Relaxed structures from a DFT study of O on C's site at the intrinsic stacking fault on (111) in SiC (F-43m)

They can include metastable forms, forms that only their symmetry keeps from distorting, and reference structures, such as a clean host or a free molecule. Many lattices were held, and may come from another functional. Learned potentials proposed many of the starting structures, and made any amorphous part.

A periodic cell with the fault and a point defect at one site (131 C, 1 O and 132 Si atoms), relaxed in r2SCAN:
264
Lattice="9.2362 -5.3325 0 0 10.6651 0 0 0 27.6685" pbc="T T T"
C 7.693 -2.669 1.878
C 3.074 -0.004 1.878
C 6.153 -0.003 1.878
C 9.232 -0.003 1.877
C 1.535 2.663 1.878
C 4.613 2.663 1.879
C 7.692 2.663 1.879
C 3.075 5.33 1.877
C 6.153 5.329 1.878
C 9.232 5.329 1.879
C 1.535 7.996 1.878
C 4.615 7.995 1.878
Si 9.233 -3.557 2.504
Si 4.615 -0.891 2.504
Si 7.694 -0.891 2.504
Si 3.075 1.775 2.504
Si 6.153 1.775 2.504
Si 9.232 1.775 2.504
Si 1.536 4.442 2.504
Si 4.614 4.441 2.504
Si 7.693 4.441 2.504
Si 3.075 7.108 2.504
Si 6.154 7.108 2.504
Si 1.536 9.774 2.504
C 6.158 -3.554 4.391
C 1.539 -0.888 4.392
C 4.618 -0.888 4.392
C 7.696 -0.887 4.391
C 0 1.779 4.391
C 3.078 1.778 4.392
C 6.156 1.779 4.391
C 1.539 4.445 4.391
C 4.617 4.445 4.391
C 7.696 4.445 4.391
C -0.001 7.112 4.391
C 3.078 7.111 4.391
Si 7.698 -4.442 5.017
Si 3.079 -1.776 5.018
Si 6.158 -1.776 5.018
Si 1.539 0.89 5.018
Si 4.618 0.89 5.017
Si 7.696 0.891 5.017
Si 0 3.557 5.017
Si 3.079 3.557 5.017
Si 6.157 3.557 5.017
Si 1.539 6.224 5.017
Si 4.618 6.223 5.017
Si 0 8.89 5.018
C 7.701 -4.438 6.904
C 3.082 -1.772 6.905
C 6.162 -1.773 6.905
C 1.542 0.894 6.905
C 4.621 0.894 6.904
C 7.699 0.895 6.903
C 0.003 3.561 6.904
C 3.081 3.56 6.904
C 6.16 3.561 6.903
C 1.542 6.228 6.904
C 4.621 6.226 6.903
C 0.003 8.893 6.905
Si 4.623 -2.661 7.53
Si 7.702 -2.66 7.532
Si 0.004 0.006 7.532
Si 3.082 0.006 7.531
Si 6.161 0.006 7.53
Si 1.543 2.672 7.53
Si 4.622 2.672 7.529
Si 7.7 2.673 7.53
Si 0.002 5.34 7.528
Si 3.082 5.339 7.528
Si 6.162 5.339 7.528
Si 1.543 8.006 7.532
C 4.626 -2.658 9.417
C 7.707 -2.657 9.421
C 0.007 0.01 9.42
C 3.085 0.009 9.419
C 6.164 0.009 9.417
C 1.545 2.676 9.417
C 4.625 2.676 9.416
C 7.703 2.677 9.417
C 0.004 5.345 9.413
C 3.085 5.343 9.414
C 6.167 5.344 9.414
C 1.546 8.01 9.42
Si 6.168 -3.545 10.044
Si 1.546 -0.876 10.049
Si 4.625 -0.881 10.042
Si 7.705 -0.878 10.044
Si 0.01 1.786 10.049
Si 3.086 1.788 10.041
Si 6.166 1.788 10.04
Si 1.542 4.457 10.036
Si 4.629 4.457 10.036
Si 7.704 4.455 10.045
Si 0.006 7.122 10.044
Si 3.086 7.12 10.042
C 6.173 -3.542 11.93
C 1.549 -0.871 11.94
C 4.627 -0.879 11.927
C 7.707 -0.876 11.93
C 0.016 1.787 11.941
C 3.092 1.796 11.931
C 6.17 1.79 11.926
C 1.54 4.463 11.918
C 4.635 4.464 11.918
C 7.706 4.457 11.933
C 0.007 7.125 11.93
C 3.088 7.123 11.927
Si 4.636 0.898 12.547
Si 3.088 3.592 12.527
Si 7.711 -4.432 12.572
Si 3.086 -1.767 12.563
Si 6.169 -1.765 12.562
Si 1.558 0.905 12.576
Si 7.706 0.902 12.565
Si 0.008 3.566 12.564
Si 6.168 3.567 12.561
Si 1.546 6.239 12.558
Si 4.632 6.241 12.557
Si 0.008 8.901 12.567
C 4.637 0.898 14.438
C 3.093 3.617 14.403
C 4.639 6.248 14.446
C 7.722 -4.431 14.466
C 3.085 -1.769 14.452
C 6.168 -1.761 14.451
C 1.59 0.917 14.502
C 7.704 0.9 14.456
C 0.01 3.561 14.457
C 6.167 3.565 14.455
C 1.546 6.24 14.45
C 0.01 8.903 14.455
Si 3.146 1.861 14.967
Si 6.178 -3.536 15.091
Si 1.551 -0.888 15.109
Si 4.62 -0.884 15.077
Si 7.706 -0.879 15.089
Si 0.03 1.785 15.118
Si 6.167 1.786 15.102
Si 1.542 4.464 15.062
Si 4.643 4.481 15.073
Si 7.708 4.452 15.094
Si 0.003 7.12 15.091
Si 3.091 7.12 15.087
O 3.503 2.204 16.629
C 6.183 -3.536 16.979
C 4.597 -0.893 16.959
C 7.707 -0.903 16.978
C 0.057 1.749 17.005
C 9.215 1.745 16.98
C 6.118 1.756 16.995
C 1.554 4.428 16.954
C 7.698 4.434 16.982
C 4.662 4.512 16.968
C 3.085 7.099 16.977
C 1.502 9.682 16.983
Si 7.726 -4.452 17.616
Si 6.159 -1.766 17.602
Si 4.5 0.863 17.62
Si 7.672 0.87 17.609
Si 0.016 3.529 17.607
Si 6.16 3.549 17.605
Si 9.214 3.519 17.614
Si 3.132 3.667 17.555
Si 1.535 6.216 17.599
Si 4.646 6.256 17.607
Si 3.065 8.872 17.603
Si 1.572 0.74 17.729
C 3.076 3.513 19.429
C 6.145 -1.781 19.487
C 9.233 -1.79 19.489
C 4.59 0.889 19.497
C 7.682 0.874 19.493
C 6.147 3.547 19.492
C 9.217 3.533 19.501
C 1.53 6.206 19.483
C 4.611 6.217 19.49
C 7.683 6.21 19.499
C 3.068 8.882 19.491
C 1.482 0.844 19.59
Si 7.687 -2.676 20.117
Si 3.054 -0.008 20.14
Si 6.139 -0.005 20.114
Si 9.224 -0.013 20.116
Si 1.524 2.634 20.116
Si 7.682 2.649 20.125
Si 4.613 2.653 20.116
Si 3.071 5.316 20.095
Si 6.147 5.324 20.121
Si 1.528 7.987 20.119
Si 4.606 7.994 20.121
Si 9.199 5.305 20.156
C 7.687 -2.678 22.003
C 3.068 -0.019 22.023
C 6.141 -0.014 22.004
C 9.225 -0.012 22.003
C 1.531 2.655 22.003
C 4.602 2.655 22.001
C 7.68 2.65 22.011
C 3.067 5.311 21.987
C 6.144 5.319 22.008
C 9.207 5.305 22.037
C 1.528 7.984 22.005
C 4.608 7.987 22.006
Si 9.224 -3.572 22.633
Si 4.606 -0.903 22.64
Si 7.685 -0.901 22.63
Si 3.066 1.763 22.633
Si 6.142 1.763 22.632
Si 9.223 1.765 22.632
Si 1.527 4.429 22.628
Si 4.605 4.43 22.63
Si 7.676 4.425 22.65
Si 3.068 7.095 22.625
Si 6.148 7.098 22.632
Si 1.523 9.76 22.642
C 9.227 -3.565 24.52
C 4.61 -0.901 24.524
C 7.687 -0.899 24.518
C 3.068 1.767 24.521
C 6.144 1.766 24.52
C 9.226 1.767 24.519
C 1.53 4.434 24.516
C 4.606 4.433 24.517
C 7.68 4.429 24.532
C 3.069 7.096 24.514
C 6.149 7.1 24.519
C 1.528 9.763 24.526
Si 6.149 -1.788 25.147
Si 9.227 -1.787 25.144
Si 1.53 0.878 25.147
Si 4.607 0.877 25.148
Si 7.686 0.879 25.145
Si 3.068 3.545 25.145
Si 1.53 6.211 25.144
Si 4.609 6.211 25.144
Si 7.687 6.21 25.148
Si 3.069 8.875 25.146
Si 6.143 3.543 25.151
Si 9.224 3.544 25.15
C 6.151 -1.785 27.034
C 9.229 -1.784 27.032
C 1.532 0.882 27.034
C 4.61 0.881 27.035
C 7.689 0.882 27.032
C 3.071 3.548 27.033
C 6.147 3.546 27.036
C 9.228 3.547 27.036
C 1.532 6.215 27.031
C 4.611 6.214 27.032
C 7.689 6.214 27.035
C 3.072 8.879 27.033
Si 7.691 -2.673 27.66
Si 3.071 -0.007 27.659
Si 6.151 -0.007 27.66
Si 9.229 -0.006 27.658
Si 1.532 2.66 27.659
Si 4.609 2.659 27.661
Si 7.689 2.659 27.661
Si 3.072 5.326 27.658
Si 6.15 5.326 27.66
Si 9.229 5.326 27.66
Si 1.532 7.992 27.66
Si 4.612 7.992 27.659

A periodic cell with the fault and a point defect at one site (131 C, 1 O and 132 Si atoms), relaxed in r2SCAN:
264
Lattice="9.2362 -5.3325 0 0 10.6651 0 0 0 27.6685" pbc="T T T"
C 4.619 -2.667 1.878
C 7.698 -2.667 1.879
C 0.001 -0.001 1.878
C 3.08 -0.001 1.878
C 6.159 -0.001 1.879
C 1.541 2.665 1.879
C 4.62 2.666 1.878
C 7.698 2.666 1.878
C 0.001 5.332 1.878
C 3.08 5.332 1.878
C 6.159 5.332 1.878
C 1.54 7.998 1.878
Si 6.158 -3.555 2.503
Si 1.54 -0.89 2.503
Si 4.619 -0.89 2.504
Si 7.698 -0.889 2.504
Si 0.001 1.777 2.504
Si 3.08 1.777 2.503
Si 6.158 1.777 2.504
Si 1.54 4.443 2.504
Si 4.619 4.443 2.503
Si 7.697 4.443 2.503
Si 0.001 7.109 2.503
Si 3.079 7.11 2.503
C 6.156 -3.554 4.392
C 9.235 -3.554 4.393
C 1.538 -0.888 4.393
C 4.617 -0.888 4.393
C 7.696 -0.888 4.393
C 3.078 1.778 4.392
C 6.156 1.778 4.393
C 9.235 1.778 4.392
C 1.538 4.444 4.392
C 4.617 4.445 4.393
C 7.696 4.444 4.392
C 3.077 7.111 4.392
Si 7.695 -4.443 5.017
Si 3.077 -1.777 5.017
Si 6.156 -1.776 5.017
Si 9.235 -1.777 5.017
Si 1.538 0.889 5.017
Si 4.617 0.889 5.018
Si 7.695 0.889 5.017
Si 3.078 3.556 5.017
Si 6.156 3.556 5.017
Si 9.234 3.556 5.017
Si 1.538 6.222 5.017
Si 4.616 6.222 5.017
C 7.693 -4.442 6.906
C 3.075 -1.775 6.907
C 6.154 -1.775 6.907
C 9.233 -1.776 6.906
C 1.536 0.891 6.906
C 4.615 0.891 6.907
C 7.693 0.891 6.907
C 3.076 3.557 6.906
C 6.154 3.557 6.907
C 9.232 3.556 6.907
C 1.536 6.224 6.906
C 4.615 6.224 6.907
Si 9.232 -5.331 7.529
Si 4.614 -2.663 7.532
Si 7.693 -2.664 7.531
Si 3.075 0.003 7.532
Si 6.153 0.002 7.531
Si 9.233 0.002 7.531
Si 1.536 2.668 7.53
Si 4.614 2.668 7.531
Si 7.692 2.668 7.532
Si 3.075 5.335 7.529
Si 6.153 5.335 7.531
Si 1.535 8.001 7.531
C 9.23 -5.33 9.418
C 4.612 -2.661 9.422
C 7.691 -2.663 9.42
C 3.073 0.004 9.422
C 6.151 0.003 9.422
C 9.23 0.003 9.42
C 1.534 2.669 9.421
C 4.612 2.669 9.422
C 7.689 2.668 9.422
C 3.073 5.336 9.418
C 6.151 5.336 9.42
C 1.533 8.002 9.42
Si 6.151 -3.551 10.044
Si 9.23 -3.552 10.042
Si 1.532 -0.885 10.044
Si 4.612 -0.883 10.048
Si 7.691 -0.886 10.044
Si 3.072 1.781 10.044
Si 6.149 1.78 10.048
Si 9.229 1.781 10.044
Si 1.534 4.448 10.042
Si 4.611 4.448 10.044
Si 7.69 4.447 10.043
Si 3.073 7.114 10.043
C 6.149 -3.55 11.932
C 9.227 -3.552 11.931
C 1.53 -0.883 11.933
C 4.609 -0.879 11.942
C 7.688 -0.885 11.931
C 3.068 1.783 11.938
C 6.145 1.78 11.942
C 9.227 1.782 11.932
C 1.532 4.449 11.931
C 4.609 4.449 11.934
C 7.689 4.448 11.93
C 3.071 7.114 11.93
Si 6.15 -1.773 12.566
Si 9.228 -1.773 12.556
Si 1.526 0.892 12.557
Si 4.603 0.897 12.576
Si 7.689 0.892 12.566
Si 3.069 3.564 12.557
Si 6.151 3.562 12.559
Si 9.227 3.559 12.563
Si 1.53 6.228 12.561
Si 4.61 6.227 12.563
Si 7.686 6.225 12.561
Si 3.069 8.889 12.559
C 9.228 -1.774 14.445
C 6.15 3.563 14.449
C 3.067 8.889 14.448
C 6.146 -1.77 14.455
C 1.523 0.895 14.465
C 4.586 0.906 14.503
C 7.684 0.893 14.455
C 3.065 3.564 14.465
C 9.227 3.561 14.456
C 1.528 6.228 14.452
C 4.608 6.225 14.456
C 7.685 6.226 14.452
Si 3.036 1.801 15.037
Si 6.147 -3.55 15.096
Si 9.211 -3.544 15.081
Si 4.602 -0.893 15.091
Si 7.69 -0.886 15.086
Si 6.153 1.792 15.091
Si 9.226 1.782 15.096
Si 4.618 4.449 15.079
Si 7.689 4.45 15.089
Si 1.517 4.459 15.081
Si 3.069 7.113 15.089
Si 1.533 9.773 15.079
O 2.815 1.928 16.847
C 9.219 -3.547 16.972
C 1.558 -0.859 16.967
C 4.601 -0.94 16.956
C 7.712 -0.898 16.963
C 6.192 1.816 16.957
C 4.602 4.412 16.967
C 7.694 4.445 16.977
C 1.523 4.453 16.972
C 0.007 7.115 16.98
C 3.075 7.11 16.977
C 6.155 7.1 16.981
Si 6.17 -1.755 17.637
Si 9.224 -1.771 17.612
Si 1.462 0.879 17.606
Si 7.683 0.866 17.637
Si 3.048 3.627 17.607
Si 6.159 3.554 17.614
Si 9.233 3.557 17.61
Si 1.535 6.235 17.612
Si 4.613 6.222 17.61
Si 7.682 6.217 17.612
Si 3.079 8.885 17.614
Si 5.107 0.604 17.826
C 3.085 -1.777 19.492
C 6.165 -1.81 19.514
C 1.558 0.901 19.456
C 7.728 0.898 19.514
C 3.077 3.532 19.457
C 6.159 3.549 19.492
C 0 3.554 19.493
C 1.548 6.218 19.49
C 4.62 6.21 19.486
C 7.704 6.214 19.49
C 0.01 8.89 19.487
C 4.607 0.895 19.565
Si 7.697 -2.68 20.134
Si 0.005 -0.003 20.107
Si 3.082 0.002 20.129
Si 6.18 -0.014 20.092
Si 1.539 2.666 20.12
Si 4.617 2.662 20.129
Si 7.711 2.663 20.128
Si 0.011 5.337 20.134
Si 3.083 5.329 20.107
Si 6.163 5.33 20.122
Si 1.544 7.995 20.122
Si 4.628 7.987 20.128
C 7.708 -2.672 22.013
C 0.013 -0.001 21.995
C 3.08 -0.006 22.006
C 6.173 -0.01 22.007
C 1.548 2.661 21.998
C 4.624 2.667 22.007
C 7.702 2.667 22.007
C 0.01 5.325 22.012
C 3.085 5.321 21.995
C 6.164 5.331 22.004
C 1.543 7.993 22.004
C 4.62 7.993 22.008
Si 6.163 -3.556 22.631
Si 4.629 -0.892 22.629
Si 7.705 -0.894 22.64
Si 0.008 1.776 22.634
Si 3.087 1.772 22.626
Si 6.165 1.769 22.629
Si 1.545 4.437 22.634
Si 4.628 4.439 22.634
Si 7.703 4.441 22.63
Si 0.004 7.105 22.631
Si 3.083 7.105 22.631
Si 1.548 9.77 22.634
C 6.162 -3.558 24.519
C 4.623 -0.892 24.518
C 7.705 -0.894 24.525
C 0.008 1.773 24.519
C 3.084 1.774 24.516
C 6.162 1.775 24.517
C 1.547 4.439 24.519
C 4.623 4.442 24.519
C 7.704 4.443 24.516
C 0.004 7.107 24.519
C 3.082 7.104 24.517
C 1.543 9.772 24.519
Si 7.703 -4.446 25.145
Si 3.084 -1.781 25.141
Si 6.162 -1.779 25.146
Si 1.545 0.885 25.145
Si 4.625 0.885 25.144
Si 7.7 0.884 25.146
Si 0.006 3.551 25.146
Si 3.085 3.551 25.145
Si 6.163 3.552 25.141
Si 1.544 6.217 25.145
Si 4.622 6.218 25.146
Si 0.004 8.885 25.146
C 7.7 -4.445 27.032
C 6.16 -1.78 27.034
C 1.543 0.886 27.033
C 4.621 0.886 27.032
C 7.7 0.887 27.034
C 0.005 3.552 27.034
C 3.083 3.552 27.033
C 6.161 3.554 27.031
C 1.542 6.219 27.032
C 4.621 6.219 27.033
C 0.003 8.885 27.033
C 3.081 8.885 27.031
Si 4.621 -2.668 27.658
Si 7.7 -2.668 27.659
Si 0.003 -0.002 27.657
Si 3.082 -0.002 27.658
Si 6.16 -0.002 27.658
Si 1.544 2.664 27.659
Si 4.621 2.664 27.658
Si 7.7 2.664 27.659
Si 0.003 5.331 27.659
Si 3.082 5.33 27.657
Si 6.161 5.331 27.658
Si 1.542 7.996 27.658

A periodic cell with the fault and a point defect at one site (131 C, 1 O and 132 Si atoms), relaxed in r2SCAN:
264
Lattice="9.2362 -5.3325 0 0 10.6651 0 0 0 27.6685" pbc="T T T"
C 4.62 -2.664 1.878
C 7.7 -2.664 1.878
C 0.003 0.003 1.877
C 3.081 0.003 1.878
C 6.16 0.002 1.878
C 1.542 2.669 1.878
C 4.621 2.669 1.877
C 7.699 2.669 1.877
C 0.002 5.335 1.878
C 3.081 5.336 1.878
C 6.16 5.335 1.877
C 1.541 8.002 1.878
Si 6.161 -3.552 2.504
Si 1.542 -0.886 2.504
Si 4.622 -0.886 2.505
Si 7.7 -0.887 2.504
Si 0.002 1.78 2.504
Si 3.083 1.781 2.504
Si 6.16 1.78 2.503
Si 1.543 4.447 2.505
Si 4.62 4.446 2.503
Si 7.701 4.447 2.503
Si 0.004 7.113 2.504
Si 3.08 7.113 2.504
C 6.163 -3.551 4.391
C 1.545 -0.884 4.392
C 4.623 -0.885 4.392
C 7.703 -0.886 4.393
C 0.006 1.781 4.392
C 3.084 1.781 4.393
C 6.163 1.781 4.392
C 1.544 4.448 4.392
C 4.623 4.448 4.392
C 7.703 4.448 4.389
C 0.005 7.114 4.391
C 3.083 7.116 4.393
Si 7.702 -4.441 5.014
Si 3.085 -1.77 5.018
Si 6.162 -1.774 5.015
Si 1.545 0.893 5.017
Si 4.624 0.892 5.014
Si 7.704 0.892 5.017
Si 0.009 3.558 5.018
Si 3.083 3.56 5.014
Si 6.166 3.561 5.012
Si 1.544 6.225 5.015
Si 4.624 6.227 5.016
Si 0.005 8.892 5.014
C 7.706 -4.438 6.904
C 3.085 -1.767 6.913
C 6.166 -1.772 6.905
C 1.547 0.894 6.909
C 4.628 0.895 6.907
C 7.705 0.893 6.905
C 0.012 3.557 6.913
C 3.088 3.561 6.907
C 6.17 3.564 6.901
C 1.547 6.227 6.905
C 4.625 6.228 6.905
C 0.009 8.894 6.904
Si 4.626 -2.66 7.527
Si 7.704 -2.662 7.529
Si 0.007 0.005 7.527
Si 3.086 0.014 7.529
Si 6.168 0.004 7.526
Si 1.554 2.667 7.529
Si 4.633 2.676 7.515
Si 7.708 2.67 7.523
Si 0.008 5.338 7.527
Si 3.087 5.341 7.526
Si 6.166 5.342 7.523
Si 1.545 8.005 7.529
C 4.624 -2.657 9.419
C 7.706 -2.662 9.418
C 0.009 0.006 9.421
C 3.088 0.02 9.445
C 6.167 0.005 9.419
C 1.56 2.666 9.445
C 4.645 2.683 9.409
C 7.712 2.672 9.414
C 0.01 5.334 9.419
C 3.087 5.339 9.419
C 6.169 5.344 9.414
C 1.547 8.006 9.418
Si 3.118 1.801 9.95
Si 6.164 -3.546 10.037
Si 1.543 -0.888 10.041
Si 4.628 -0.885 10.038
Si 7.708 -0.888 10.04
Si 0.002 1.782 10.041
Si 6.181 1.786 10.03
Si 7.702 4.448 10.04
Si 1.546 4.452 10.038
Si 4.636 4.461 10.03
Si 0.01 7.113 10.037
Si 3.084 7.121 10.04
O 3.345 1.933 11.831
C 6.141 -3.542 11.929
C 9.196 -3.546 11.923
C 4.6 -0.858 11.927
C 7.697 -0.89 11.93
C 6.176 1.786 11.922
C 1.556 4.415 11.927
C 7.696 4.445 11.928
C 4.634 4.458 11.922
C 0.002 7.091 11.929
C 3.076 7.113 11.93
C 1.526 9.739 11.923
Si 6.155 -1.767 12.563
Si 9.232 -1.782 12.56
Si 4.699 0.882 12.563
Si 7.706 0.879 12.561
Si 9.223 3.539 12.566
Si 3.113 3.63 12.563
Si 6.169 3.563 12.555
Si 1.546 6.215 12.563
Si 4.613 6.235 12.562
Si 7.675 6.22 12.566
Si 3.071 8.888 12.56
Si 1.289 0.746 12.657
C 4.598 0.898 14.426
C 3.075 3.535 14.426
C 6.155 3.555 14.448
C 6.147 -1.777 14.453
C 9.228 -1.784 14.452
C 1.513 0.875 14.485
C 7.687 0.885 14.453
C 9.228 3.544 14.457
C 1.533 6.214 14.453
C 4.609 6.217 14.453
C 7.682 6.221 14.457
C 3.068 8.885 14.452
Si 9.209 -3.554 15.107
Si 4.606 -0.894 15.081
Si 7.687 -0.891 15.087
Si 3.063 1.77 15.083
Si 6.154 1.782 15.083
Si 9.228 1.769 15.09
Si 1.528 4.437 15.08
Si 4.619 4.44 15.083
Si 7.693 4.443 15.09
Si 3.071 7.105 15.087
Si 6.145 7.109 15.09
Si 1.525 9.754 15.107
C 9.225 -3.556 16.987
C 4.61 -0.887 16.97
C 7.69 -0.892 16.976
C 3.07 1.774 16.969
C 6.148 1.774 16.971
C 9.229 1.772 16.978
C 1.536 4.438 16.97
C 4.609 4.44 16.971
C 7.69 4.441 16.978
C 3.071 7.108 16.976
C 6.148 7.108 16.978
C 1.531 9.769 16.987
Si 6.15 -1.779 17.606
Si 9.229 -1.778 17.609
Si 1.531 0.885 17.609
Si 4.61 0.887 17.606
Si 7.69 0.885 17.606
Si 9.227 3.549 17.612
Si 3.072 3.551 17.606
Si 6.15 3.552 17.605
Si 1.533 6.217 17.606
Si 4.61 6.219 17.606
Si 7.686 6.218 17.612
Si 3.073 8.884 17.61
C 6.151 -1.779 19.488
C 9.231 -1.778 19.49
C 1.534 0.887 19.49
C 4.611 0.887 19.487
C 7.69 0.887 19.488
C 3.073 3.552 19.487
C 6.151 3.553 19.487
C 9.229 3.552 19.492
C 1.534 6.218 19.488
C 4.612 6.218 19.488
C 7.69 6.219 19.492
C 3.075 8.885 19.49
Si 7.691 -2.667 20.121
Si 3.073 -0.002 20.122
Si 6.152 -0.001 20.121
Si 9.23 -0.001 20.121
Si 1.534 2.665 20.122
Si 4.613 2.664 20.12
Si 7.69 2.664 20.122
Si 3.073 5.33 20.121
Si 6.151 5.33 20.122
Si 9.23 5.33 20.122
Si 1.535 7.996 20.121
Si 4.613 7.996 20.121
C 7.693 -2.667 22.003
C 3.075 -0.001 22.004
C 6.153 -0.001 22.003
C 9.232 -0.001 22.004
C 1.536 2.665 22.004
C 4.614 2.665 22.003
C 7.692 2.665 22.004
C 3.075 5.331 22.003
C 6.153 5.331 22.004
C 9.233 5.332 22.004
C 1.536 7.998 22.003
C 4.615 7.997 22.004
Si 9.232 -3.556 22.635
Si 4.615 -0.89 22.635
Si 7.693 -0.889 22.635
Si 3.076 1.777 22.635
Si 6.153 1.777 22.635
Si 9.233 1.777 22.635
Si 1.536 4.443 22.635
Si 4.614 4.443 22.635
Si 7.694 4.443 22.635
Si 3.075 7.109 22.634
Si 6.155 7.109 22.635
Si 1.536 9.775 22.635
C 9.234 -3.555 24.518
C 4.616 -0.889 24.518
C 7.694 -0.889 24.518
C 3.077 1.778 24.518
C 6.155 1.777 24.518
C 9.234 1.778 24.518
C 1.537 4.444 24.518
C 4.616 4.444 24.518
C 7.695 4.444 24.518
C 3.076 7.11 24.518
C 6.155 7.11 24.518
C 1.537 9.776 24.518
Si 3.078 -1.777 25.148
Si 6.155 -1.778 25.148
Si 9.235 -1.777 25.148
Si 1.538 0.889 25.148
Si 4.616 0.889 25.148
Si 7.695 0.889 25.148
Si 3.076 3.555 25.148
Si 6.156 3.556 25.148
Si 9.234 3.555 25.148
Si 1.537 6.221 25.148
Si 4.617 6.222 25.148
Si 7.695 6.221 25.148
C 7.697 -4.443 27.032
C 3.079 -1.776 27.032
C 6.158 -1.777 27.032
C 1.54 0.89 27.031
C 4.618 0.89 27.032
C 7.697 0.89 27.032
C 0 3.556 27.032
C 3.078 3.556 27.032
C 6.158 3.556 27.032
C 1.539 6.222 27.032
C 4.618 6.222 27.032
C 0 8.888 27.032
Si 4.618 -2.665 27.66
Si 7.698 -2.665 27.661
Si 0.001 0.002 27.66
Si 3.079 0.001 27.66
Si 6.159 0.002 27.661
Si 1.539 2.667 27.66
Si 4.619 2.668 27.66
Si 7.697 2.667 27.66
Si 0 5.333 27.66
Si 3.08 5.335 27.661
Si 6.157 5.334 27.66
Si 1.54 8.001 27.661
